zinc-blende silicon carbide, silicon-site platinum (PtSi), 3C polytype, charge 0, spin 1, about Cs symmetry, nucleus: Si with 4 C at 1.84 to 1.88 Å, 3.13 Å from the atom with the most spin | r2SCAN on HSE06 geometries (remark: the ground state is unsure) | Voronoi spin population of the atom 0.023 electrons
the aqueous cleavage of the Si-O bond of Si(OH)3-OH by water (helped by acetic acid), 3 further explicit waters, etchant at 1 mol/L, an alternative to the lowest path found, associative path | ωB97M-V/SMD//B3LYP-D4 (remark: this method missed its lab check) | ΔG‡ at 25 °C (maximum rise in G from the reactants or any prior minimum) 81.1 kJ/mol
wurtzite ZnO (P63mc), Na on Zn's site next to a vacancy of O, charge +1, C1 but nearly Cs symmetry, atom: the defect's Na, with 3 O as neighbours | HSE06 at r2SCAN's lattice | highest single-atom vibrational wavenumber with all other atoms frozen 290 1/cm
glassy TeO2, reaction Te-O + H2O → Te-OH + H-O of one molecule with one Te-O bond, in the cleavage product of an individual 2.13 Å Te–O bond chosen for a low-lying transition state, target Te bearing 4 O, departing O shared by 2 Te, bridging angle 112° | r2SCAN+rVV10 (remark: a learned potential made the glass) | QTAIM charge of the attacked Te center 2.39 e | QTAIM charge of the leaving O atom -1.21 e | net Bader charge on the reacting molecule's O -1.20 e | QTAIM charge of the transferred H atom 0.64 e
monoclinic hafnium dioxide, nitrogen–calcium complex (NO–CaHf), charge -2, spin 1/2, on the O site with 4 Hf at a mean 2.20 Å, about C1 symmetry, nucleus: Hf with 6 O at 2.04 to 2.30 Å and 1 N at 2.14 Å, 2.14 Å from the atom with the most spin | r2SCAN on HSE06 geometries (remark: the isotropic part lacks core polarization) | Hf-177 isotropic HFCC -22.5 MHz | axial part (A∥ − A_iso)/2 of the ¹⁷⁷Hf hyperfine tensor 0.94 MHz
InAs (F-43m) with Zr on 3.12% of the In sites (5.6×10²⁰ cm⁻³), periodic array of neutral dopants, at the undoped r2SCAN+rVV10 lattice, site symmetry 222, no spin-orbit coupling | r2SCAN meta-GGA (remark: not checked against measurements; another form is close in energy, and other methods may prefer it; dopant states pin the Fermi level, so the carrier count is an estimate) | ⟨E⟩ − E_VBM of the lowest majority-spin Zr d conduction-band level 1.11 eV | bottom of the lowest majority-spin Zr d level in the conduction band, above the valence band edge 1.07 eV | lowest majority-spin Zr d CB resonance, upper edge above Ev 1.18 eV | electron filling of the lowest-lying majority-spin zirconium d level within the conduction band 92 % | Zr site-projected fraction of the lowest majority-channel Zr d-like CB state 65 %
one adsorbed Ru atom on a (111)-oriented Au substrate compressed by 1.5% along both in-plane directions | transition-state theory on PBEsol with r2SCAN+rVV10's prefactor (remark: not checked against measurements) | single-path hopping rate in the most favourable direction at 25 °C 8.4e+10 s⁻¹
monoclinic gallia, vacancy–sulfur complex (VO–SO), O sites with 3 Ga ligands, mean bond length 1.91 Å, and 3 Ga ligands, mean bond length 1.87 Å, net spin moment 1 μB when the charge is +1 and 0 μB when it is 0, metastable geometry at charge +1 | HSE06 hybrid DFT (remark: one charge is never the lowest (negative U); such energies were too low in their lab check) | vertical optical emission energy, conduction band to defect, charge +1 before capture 0.98 eV | vertical electron photoionization energy of the defect in charge state 0 3.32 eV
the Σ11 (113)[1-10] symmetric tilt grain boundary in fcc Ir, pulled along its normal at 0 K with the lateral lattice held, 22-site bicrystal 2.7 Å across at its narrowest with boundaries 13 Å apart, 450 eV cutoff, strain counted from the clean bicrystal's length | r2SCAN meta-GGA (remark: not fully relaxed) | max. cavity radius r_max (to nearest nucleus, ε = 30%) 3.2 Å | greatest lateral slip between neighboring atoms at 30% applied strain 4.0 Å
OH⁻-mediated Si–Ge bond scission in the SiGe model cluster SiH2(GeH3)-GeH3 in water, 6 additional explicit H₂O, etchant at 1 mol L⁻¹, alternative pathway (direct, no adduct) rather than the lowest found | PBE0-D3(BJ)/SMD//B3LYP-D4 (remark: this method missed its lab check; ωB97M-V's barriers for Ge and SiGe are far above those from measured etch rates) | ΔG‡ at 25 °C (maximum rise in G from the reactants or any prior minimum) 58.7 kJ/mol
hydroxylated (101) face of α-cristobalite (SiO2) bearing 4.9 Q³ silanols per nm², etch step (*NH)2(*O)SiF + HF(g) + NH3(g) → (*NH)2SiF2 + *OH + NH3(g) (HF breaking the Si-O back bond, with NH3 as the proton's relay; NH in place of two of the site's O neighbours), 1.63 nm² surface cell | r2SCAN+rVV10 (remark: the saddle covers only a later part of the step) | Δμz per cell (TS − initial surface, z pointing out of the surface) 0.23 e Å
amorphous indium gallium zinc oxide with an atomic ratio of In:Ga:Zn = 2:1:3, O atom (neighbours Zn at 1.92 Å (which has 4 O), Zn at 1.97 Å (4 O), In at 2.19 Å (5 O), In at 2.20 Å (6 O); 2.67 Å from the defect) at an O vacancy holding one H (charge +1; as H on metal; the missing O was bonded to 2 In and 2 Zn; nearest metals Zn at 2.0 Å, In at 2.1 Å, In at 2.4 Å, Zn at 2.5 Å and Zn at 3.5 Å) | HSE06 ΔSCF on r2SCAN geometries (remark: not checked against measurements; a learned potential made the glass; without the cell's charged background, about 0.2 eV higher per unit of positive charge) | ΔEB(O 1s) with respect to the pristine-film O average 0.48 eV
N dangling bond (back-bonded to two Si) near the SiO2/Si3N4 interface, 6.6 Å into the amorphous Si3N4 from interface 2, total charge 0, reaction: N-H → bare N + H on a nearby anion | HSE06 + transition-state theory with a kT/h prefactor (remark: one path at one site in one model; not checked against measurements) | common logarithm of the forward rate coefficient in s⁻¹, with zero-point correction, at 125 °C -6.4 | common logarithm of the forward rate coefficient in s⁻¹, with zero-point correction, at 400 °C 1.7
hexagonal La2O3 (P-3m1), Zr on La's site next to interstitial O, charge +2, spin 1/2, about C1 symmetry, nucleus: O with 4 La at 2.36 to 2.45 Å, 3.78 Å from the atom with the most spin | r2SCAN on HSE06 geometries (remark: in a test radical the isotropic part was over 25% off the all-electron value) | ¹⁷O Fermi contact term -5.16 MHz | ¹⁷O anisotropic HFCC A_aniso (A∥ = A_iso + 2A_aniso) -4.75 MHz
reaction MoP* → Mo* + P* on Mo/N-terminated β-Mo2N(001) | RPBE//rev-vdW-DF2 (remark: this method puts whole depositions too far uphill) | reaction energy at infinite separation of the adsorbed species 0.11 eV
scission of the B–O bond in the borosilicate glass model cluster B(OH)2-OSi(OH)3 by aqueous OH⁻, microsolvated by 4 extra waters, 1 mol/L etchant, associative route | ωB97M-V/C-PCM//B3LYP-D4 (remark: this method missed its lab check; the change with temperature is unreliable) | per-bond log10 TST rate (rate in s⁻¹) for 1 M etchant at T = 80 °C 6.3
surface reaction Ru(CH2CHCHCH2)(CO)3_ads → Ru(CO)3_ads + CH2CHCHCH2_ads on Ru(0001) with an O precoverage of 10.1 × 10¹⁴ atoms/cm², surface cell area 1.59 nm² | harmonic transition-state theory on r2SCAN+rVV10//rev-vdW-DF2 (remark: the same calculation in rev-vdW-DF2 missed its lab check on clean surfaces' barriers; a ligand is bound by another atom than usual; the barrier may be too high, as the path starts above the reactants' lowest state; only an estimate, as no saddle converged; may be too fast, as any rise to the separated fragments isn't counted) | log10 of the forward rate coefficient in s⁻¹ at 200 °C 4.0 | log10 of the forward rate coefficient in s⁻¹ at 300 °C 6.2 | log10 of the forward rate coefficient in s⁻¹ at 400 °C 7.8
gaseous FeO(OH)2, name: dihydroxooxoiron | G0W0@ωB97X-D3(BJ)//ωB97X-D3(BJ) (remark: not checked against measurements) | binding energy of occupied level 19 counted down from the HOMO, degenerate levels counted once 29.3 eV | binding energy of occupied level 20 counted down from the HOMO, degenerate levels counted once 30.7 eV
amorphous In-Ga-Zn oxide (In:Ga:Zn = 3:2:1), In atom (bonded to 5 O; 2.54 Å from the defect) at an O vacancy (charge +2; the missing O was bonded to 1 In, 1 Ga and 1 Zn; nearest metals Ga at 2.2 Å, In at 2.5 Å, Zn at 2.6 Å, In at 3.1 Å and Ga at 3.5 Å) | HSE06 on r2SCAN geometries (remark: such values missed their lab check, which had only other elements; a learned potential made the glass) | indium-115 quadrupolar coupling C_Q -288 MHz
indium zinc oxide (amorphous, 1 In per 2 Zn), O atom (neighbours Zn at 1.99 Å (which has 4 O), Zn at 2.09 Å (4 O), In at 2.10 Å (5 O), In at 2.25 Å (6 O); 1.68 Å from the defect) at an O vacancy (charge +2; the missing O was bonded to 2 In and 2 Zn; nearest metals Zn at 1.9 Å, In at 1.9 Å, Zn at 2.0 Å, In at 2.5 Å and Zn at 3.0 Å), broadened by 1 eV, energy scale aligned to the experimental peak of ZnO | r2SCAN with a full core hole (remark: such values missed their lab check; a learned potential made the glass) | E_peak (O K-edge XAS, peak 5 of 5) 546.4 eV
the reactant complex of the gas-phase abstraction Rh(EtCp)(chd) + OH → Rh(cyclo[CH2CHCHCHCHCH])(EtCp) + H2O, doublet; chd: 1,3-cyclohexadiene | ωB97X-D3(BJ) | S − S(separated reactants) at 298 K and 1 bar -128.6 J/(mol K) | bond length d_Rh–O of the additional bond between the two reacting species 1.94 Å | Mayer bond order of the additional Rh–O bond between the two reactants 0.84 | Hirshfeld partial charge summed over the first reactant's atoms 0.27 e | net spin population on the first reactant fragment 0.86
ruthenium impurity at a Σ13 (320)/[001] symmetric tilt grain boundary in face-centered cubic copper, dopant on Cu site, 4.34 dopant atoms/nm² | r2SCAN + Landauer transport (remark: this method missed its lab check on pure metals' clean boundaries; what a magnetic solute adds depends strongly on the functional; the functionals differ on the solute's moment; may not be converged) | RA of the spin-up channel alone 0.663 fΩ m² | specific resistance, ↓ spin channel only 1.79 fΩ m²
dissociation step [Sn(C2H3O2)(H2O)3]⁺ = [Sn(C2H3O2)(OH)(H2O)2] + H⁺ (aqueous), ligand, in any protonation state: acetate | ωB97M-V/SMD//B3LYP-D4 with 12 explicit outer waters (remark: this method missed its lab check; the method's mean absolute error on like measurements is 1.6 log units) | acid dissociation constant (pKa) at 25 °C 3.5 | standard Gibbs free energy of reaction at 25 °C 20.1 kJ/mol
BAs:Si (F-43m, [Si] = 1.1×10²¹ cm⁻³, 3.12% of the As sublattice), periodic neutral impurities, r2SCAN lattice of the undoped host, spin-orbit coupling neglected | TASK on r2SCAN geometries (remark: not checked against measurements) | VBM energy of the doped crystal relative to the pristine VBM, after alignment at the host cores 0.121 eV | fraction of spectral weight preserved at the valence band edge 98 % | silicon character of the valence band edge 2.5 % | shift of the conduction band minimum on doping, referenced to the host atomic cores 0.065 eV | spectral weight PKm(k) of the conduction band edge state 99 % | Si contribution to the conduction band minimum 1.0 %
tetragonal rutile stannic oxide, argon interstitial (Ar(i)), in the lowest-energy configuration along its migration path | r2SCAN meta-GGA (remark: not checked against measurements) | lowest eigenvalue of the elastic dipole tensor in charge state 0 (positive for lattice expansion) 11.7 eV | intermediate eigenvalue of the elastic dipole tensor in charge state 0 (positive for lattice expansion) 18.1 eV | largest eigenvalue of the defect force-dipole tensor at charge 0 (positive when the defect expands the lattice) 18.1 eV
Bi_5 on clean TaC(100), non-reacted adsorption configuration | r2SCAN+rVV10 (remark: this method missed its lab check) | energy of the heaped or upright form relative to the flat-lying form 0.03 eV
amorphous In3GaZn2O8 with an amorphous HfO2 overlayer, O vacancy with added NH (charge 0; 0.1 Å into the amorphous In3GaZn2O8 from the interface; nearest its centre are H at 0.5 Å, N at 0.5 Å and Zn at 2.0 Å) in a stack | PBEsol on HSE06 geometries (remark: atoms' shifts narrowly missed their lab check; one small model of the interface; a lower structure may be missing) | defect-induced initial-state O 1s core-level shift for one atom 3.7 Å from the defect center -0.03 eV | defect-induced initial-state O 1s core-level shift for one atom 3.9 Å from the defect center -0.06 eV
cadmium selenide (CdSe) (P6_3mc), Te replacing Se at the I2 fault, (0001) plane,, in the q = 0 charge state | r2SCAN (VASP) | Bader charge of Te at the site nearest the fault plane -0.6 e | distance from Te on the site closest to the fault plane to its nearest Cd neighbor 2.798 Å | Te off-site displacement (site nearest the fault plane) 0.00 Å | QTAIM charge of Te at a site remote from the fault -0.6 e | shortest nearest-neighbour distance d(Te–Cd) at a site remote from the fault 2.799 Å | off-center displacement of Te far from the fault 0.00 Å
Cl/Si0.5Ge0.5(100)-(2×1) at a coverage of one Cl on each dimer atom, etch step (*Ge)GeCl3 → *GeCl + GeCl2(g) (GeCl2 leaving; once the site has reacted with 2 HCl), reacting Ge with initial Ge–Cl 2.15, 2.15, 2.16 Å and Ge–Ge 2.49 Å, 2.15 Å and 2.49 Å bonds cleaved, 1.22 nm² supercell | r2SCAN+rVV10 (remark: includes the strain of a crowded layer; may include the relief of strain in an etched pit; one random arrangement of the alloy) | Δμ per cell along the outward normal (final minus initial surface, any gaseous product removed) 0.05 e Å
zincblende ZnS with 41.7% Cd cation substitution, zero pressure, one Zn28Cd20S48 SQS | r2SCAN+rVV10 | cell volume divided by the number of cation sites 43.07 Å3
aluminum nitride (AlN), yttrium–magnesium complex (YAl–MgAl), charge +1, spin 1, about C1 symmetry, nucleus: N with 2 Al at 1.88 to 1.91 Å, 1 Mg at 2.10 Å and 1 Y at 2.19 Å, with the most spin | HSE06 hybrid DFT | ¹⁴N Fermi contact hyperfine constant 13.0 MHz | axial part b of the ¹⁴N hyperfine interaction (A∥ = a_iso + 2b) 16.5 MHz | ¹⁴N nuclear quadrupole coupling constant 4.94 MHz | η 0.18 | Voronoi spin population of the atom 0.735 electrons | l = 0 projected spin population in the atom's PAW sphere 0.019 electrons
WC (P-6m2), WC-type structure, in compression along [2-1-10], other stresses relaxed | r2SCAN meta-GGA (remark: the structure may change to another form before the highest stress; past the first instability in r2SCAN) | σ_true (compression positive) at compressive strain ε = 22% 217.9 GPa | σ_true (compression positive) at compressive strain ε = 23% 218.7 GPa | σ_true (compression positive) at compressive strain ε = 24% 223.0 GPa | σ_true (compression positive) at compressive strain ε = 26% 248.0 GPa | σ_true (compression positive) at compressive strain ε = 28% 286.4 GPa | σ_true (compression positive) at compressive strain ε = 30% 329.7 GPa